Calculated properties

We ran PBEsol on the Ga_P× defect in Ga₄N₂PAs in P3m1 (32-atom cell, from the pure elements) (remark: doubtful: it includes the strain energy of another functional's geometry) and found that its formation energy E_f is 1.57 eV.
We ran PET-OMat-S (machine-learned potential) on the v_In× defect (site 1 of 2) in AgCuIn₂S₄ in I4̄ (32-atom cell, from the pure elements) and found that its formation energy E_f is 3.28 eV.
We ran SevenNet-0 (machine-learned potential) on the v_Li× defect in stage-1 LiC₆ (42-atom cell, Li-rich) and found that its formation energy E_f is -0.21 eV.
When the v_Al× defect (site 2 of 8) in Al₈P₇As in R3m (48-atom cell, from the pure elements) is calculated with PBE, the formation energy E_f is 4.99 eV.
When the v_Zr× defect in HfGeZr₂S₈ in P4̄2m (24-atom cell, from the pure elements) is calculated with LDA (remark: doubtful: it includes the strain energy of another functional's geometry), the formation energy E_f is 7.67 eV.
We ran PBE on the v_O× defect (next to 3 Be and 1 Mg) in BeMgO₂ in P3m1 (36-atom cell, from the pure elements) and found that its formation energy E_f is 6.20 eV.
When the v_Ba× defect in BaCl₂ in Pnma (24-atom cell, Cl-rich) is calculated with PBE (remark: doubtful: it includes the strain energy of another functional's geometry), the formation energy E_f is 0.88 eV.
When the Fᵢ× defect in Hf₃TiO₈ in I4̄2m (24-atom cell, from the pure elements) is calculated with PBEsol, the formation energy E_f is 0.67 eV.